[ωB97M-V//ωB97X-D3(BJ)] the gas-phase dissociation NHiPr⁺ (rearranged) → iPr + NH⁺, parent molecule: isopropylaminyl radical (remark: not checked against measurements; a ground state's spin is unsure): dissociation energy at 0 K = 11.99 eV
[transition-state theory on PBEsol with r2SCAN+rVV10's prefactor] single Ru adatom on the Mo(110) surface whose outermost layer is one-quarter Ni (remark: not checked against measurements; the added element's arrangement is assumed; the prefactor is assumed, and may be tenfold off): per-path rate constant for adatom exchange with a surface atom at 25 °C = 0.00019 s⁻¹, per-path rate constant for adatom exchange with a surface atom at 100 °C = 0.33 s⁻¹, per-path rate constant for adatom exchange with a surface atom at 250 °C = 1600 s⁻¹, per-path rate constant for adatom exchange with a surface atom at 400 °C = 170000 s⁻¹
[B2GP-PLYP-D3(BJ)//ωB97X-D3(BJ)] GaH₂⁺ + OH + 2e⁻ channel in electron ionization of gas-phase GaH₂(OH) (remark: not checked against measurements): thermochemical onset at 0 K = 11.57 eV
[LAK on r2SCAN geometries] amorphous InGaZnO_x (In/Ga/Zn molar ratio 10/1/1), O atom (bonded to 4 In; 2.79 Å from the defect) at interstitial H (charge -1; as H on metal; nearest metals In at 1.9 Å, In at 2.2 Å, In at 2.6 Å, In at 3.2 Å and In at 3.3 Å) (remark: such values missed their lab check; a learned potential made the glass; usually not the lowest form at this charge): ¹⁷O quadrupole coupling constant (C_Q) = 2.06 MHz
[DFT (PBEsol)] polar o-ZrO₂ co-doped on the cation sublattice with Ga (3.12%) and Nb (3.12%), fully relaxed, one Zr₃₀GaNbO₆₄ special quasirandom structure (SQS), single-domain, x_1 along the long axis and x_3 along P, with P referenced to fluorite (remark: not checked against measurements): elastic constant C44 = 77 GPa, elastic constant C55 = 79 GPa, elastic constant C66 = 113 GPa
[ωB97M-V without VV10//ωB97X-D3(BJ)] gaseous Li(dmae), name: (2-dimethylaminoethoxo)lithium: permanent dipole moment (PDM) = 5.55 D
[ωB97M-V/SMD//B3LYP-D4 with 12 explicit outer waters] ligand exchange reaction [Ni(C₃H₄N₂)(H₂O)₅]²⁺ + C₃H₄N₂ → [Ni(C₃H₄N₂)₂(H₂O)₄]²⁺ + H₂O in water, ligand, in any protonation state: pyrazole (remark: this method missed its lab check; the method's mean absolute error on like measurements is 1.8 log units): decadic logarithm of the complexation constant at 25 °C = 2.6, ΔG°_rxn(25 °C) = -15.0 kJ/mol
[r2SCAN-D4/SMD//B3LYP-D4] aqueous cleavage of the Si-N bond of Si(NH2)3-N(SiH3)2 (a cluster model of silicon nitride) by water (helped by NH4⁺), explicit solvation by 3 further H2O, 1 mol dm⁻³ etchant, by an associative mechanism (remark: this method missed its lab check): relative Gibbs energy of the pre-reactive complex (25 °C, separated reactants as zero) = 9.0 kJ/mol, Gibbs free energy of the first transition state (Si-O bond formation and H transfer) relative to the separated reactants at 25 °C = 39.4 kJ/mol, ΔG of the first intermediate (adduct) vs. separated reactants at 25 °C = -9.3 kJ/mol, TS2 free energy referenced to the free reactants (H-transfer step, T = 25 °C) = -11.8 kJ/mol, ΔG(IM2) relative to isolated reactants (adduct, T = 25 °C) = -36.8 kJ/mol, free energy of the Si–O bond-forming transition state TS3 relative to the isolated reactants at 25 °C = 13.5 kJ/mol
[ωB97M-V/C-PCM//B3LYP-D4 with no outer waters] the aqueous equilibrium [Cd(H2O)7]²⁺ + SO4²⁻ ⇌ [Cd(SO4)(H2O)5] + 2 H2O, ligand, in any protonation state: sulfate (remark: the same calculation in ωB97M-V/SMD missed its lab check): decadic logarithm of the complexation constant at 25 °C = 16.2
[harmonic transition-state theory on rev-vdW-DF2] the reaction CHCHCCH* → CHCHCC* + H* on Ru(10-15) (remark: this method missed its lab check on barriers): log10 k_fwd (s⁻¹) at 200 °C = 8.7, log10 k_fwd (s⁻¹) at 300 °C = 9.5, log10 k_fwd (s⁻¹) at 400 °C = 10.1, base-10 logarithm of the per-site reverse rate constant in s⁻¹ at 300 °C and unit coverages = 6.4
[r2SCAN meta-GGA] B2 ScZn (Pm-3m), r2SCAN structure: resistivity–mean free path product, constant-λ approximation = 10.6 ×10⁻¹⁶ Ω m²
[r2SCAN+rVV10] Lu-substituted GaN in the zinc blende structure, with a Lu cation site fraction of 8.33%, σ = 0, single SQS configuration, Ga₄₄Lu₄N₄₈ (remark: not checked against measurements): cell length a = 4.540 Å
[HSE06 ΔSCF on r2SCAN+rVV10 geometries] amorphous SiO₂ surface with OH at an areal density of 4.1 nm⁻², F atom (bonded to Ta; F-Ta 1.84 Å) of intact adsorbed TaF5, surface coverage 0.69 nm⁻² (remark: its lab check passed, but had no case like this; one small patch, and a learned potential made the glass; the surface is metastable, as it has a lower form): binding energy Eb of the fluorine 1s level with respect to the vacuum level of the surface without adsorbates (calibrated to one measured line) = 692.09 eV
[LAK on r2SCAN geometries] amorphous InGaZnO_x (In/Ga/Zn molar ratio 5/1/6), Zn atom (bonded to 4 O; 2.85 Å from the defect) at an O vacancy holding one H (charge +1; as H on metal; the missing O was bonded to 1 In, 1 Ga and 1 Zn; nearest metals Ga at 1.8 Å, In at 2.0 Å, Zn at 2.8 Å, In at 3.4 Å and Zn at 3.7 Å) (remark: such values missed their lab check; a learned potential made the glass): C_Q(⁶⁷Zn) = 26.1 MHz
[transition-state theory on r2SCAN+rVV10] amorphous Si₂₈B₂₄N₅₄C₈H₁₀ cell representing SiBCN with 8 at.% H, one H2O molecule (remark: not checked against measurements; the glass is a bond-switching model; may hold only below about 10^-3 Pa; for the intact gas, which may also react with the glass; may be too low, as a cell with no path isn't counted; uncertain by an order of magnitude or more; a real film may be far more permeable; in some cells what the saddle joins is unconfirmed, or the barrier is only a lower bound for its path, or a lower path may be missing, or the gas only turns or shifts at the saddle): log10 P (P in mol m⁻¹ s⁻¹ Pa⁻¹, dilute gas, 25 °C, median of 4 cells) = -21.1
[r2SCAN+rVV10] one In atom on free-standing monolayer 1H-MoTe2 with O in place of one Te of the upper face (remark: this method missed its lab check): depth of the deepest binding site below the free-atom energy (positive if bound) = 2.08 eV, transition-state energy for penetration relative to the free atom = 1.33 eV, energy at the most stable site relative to bulk In = 0.56 eV, transition-state energy of through-layer migration, bulk indium as reference = 3.98 eV, energy at the global minimum site vs. adatom on the pristine sheet = -0.82 eV, ΔETS for passing through the sheet (ref. adatom on pristine sheet) = 2.60 eV
[RPBE//rev-vdW-DF2] reaction chd* → cyclo[CH2CHCHCHCHCH]* + H* on Si-terminated tetragonal MoSi2(112), chd: 1,3-cyclohexadiene (remark: not checked against measurements): ΔE of reaction with adsorbates at infinite separation = 0.16 eV
[r2SCAN meta-GGA] Si (silicon) (Fd3̄m), ordered substitutional alloy with C occupying 1/16 of the Si sites, Si₁₅C (F4̄3m), uncharged cell, stretched in the [111] direction with all other strains free to relax (remark: the structure may change to another form before the highest stress): min. Si-C distance at max. stress (neighbors defined at zero strain) = 1.9 Å, d_max(Si–C) at peak stress over pairs that are neighbors at zero strain = 3.93 Å, shortest interatomic distance d(Si–Si) at the highest stress for pairs that were neighbours before straining = 2.27 Å, longest Si–Si bond length at peak stress (bonds as defined in the unstrained crystal) = 2.70 Å
[r2SCAN+rVV10//rev-vdW-DF2] RhCl(PF₃)₂ on NH/Rh(111) at a precoverage of 3.8 NH/nm², in-plane cell area 1.57 nm² (remark: the same calculation in rev-vdW-DF2 missed its lab check on clean surfaces; it may split as it lands; the slab's lower magnetic state isn't used): adsorption energy E_ads (negative = bound) = -3.66 eV, ΔE_ads relative to the clean surface (positive = weaker adsorption) = 0.21 eV
[collision-limit rate theory on PBE0-D3(BJ)//ωB97X-D3(BJ)] protonolysis reaction AlCl₃ + (CH₃)₂NNH₂ → Al(CH₃N(CH₃)NH)Cl₂ + HCl in the gas phase (remark: the same calculation in ωB97M-V missed its lab check on rates; no saddle was found, and the real rate may be far lower; the pair may be trapped as a complex): upper-bound log₁₀[k∞(100 °C)/(cm³ molec⁻¹ s⁻¹)] = -15.0, upper-bound log₁₀[k∞(200 °C)/(cm³ molec⁻¹ s⁻¹)] = -14.0, upper-bound log₁₀[k∞(300 °C)/(cm³ molec⁻¹ s⁻¹)] = -13.3, upper-bound log₁₀[k∞(400 °C)/(cm³ molec⁻¹ s⁻¹)] = -12.8
[r2SCAN+rVV10] unsupported (101) thin film of polar orthorhombic HfO₂ (space group Pmn21) with a thickness of 6 metal-atom layers, indexed on a 3.4 × 5.1 × 3.8 Å cell, 1×2 cell, with 1 × (O²⁻ added on the positive face and O²⁻ taken off on the negative face) per 52 Å² cell (remark: not checked against measurements; it may have no barrier to the lower form; only metastable): ⟨M–O⟩ bond length of 2-coordinated O at the positive polar (P⁺) termination = 1.98 Å, average Bader charge of O_2c on the P+ surface = -1.24 e, ⟨M–O⟩ bond length of 3-coordinated O at the positive polar (P⁺) termination = 2.18 Å, average Bader charge of O_3c on the P+ surface = -1.32 e
[ωB97M-V//ωB97X-D3(BJ)] the gas-phase dissociation SeMe(SH)⁺ → Se(SH) + CH3⁺ (remark: not checked against measurements): dissociation energy at 0 K = 3.87 eV
[PBEsol on HSE06 geometries] C (Fd-3m), Cl on C's site, charge +1, spin 1, about C2v symmetry, nucleus: C with 4 C at 1.52 to 1.54 Å, 3.65 Å from the atom with the most spin, mean of 4 alike: ¹³C Fermi contact term a = 7.99 MHz, b(¹³C) (where A∥ = a + 2b) = 0.74 MHz, local spin population from Voronoi analysis = 0.012 electrons
[r2SCAN+rVV10//rev-vdW-DF2] carbon-depositing step CCHCHC(C)CC* → CCHCHC(C)C* + C* on the (211) face of iridium (remark: the same calculation in rev-vdW-DF2 missed its lab check): barrier height from the adsorbed reactant to the transition state = 1.82 eV